DFT results

| formula | symmetry | functional | V/N [A^3/atom] |
|---|---|---|---|
| Hf2ZrNi9 | P-3m1 | PBEsol | 12.5 |
| KSrTiRuO6 | F-43m | r2SCAN | 11.9 |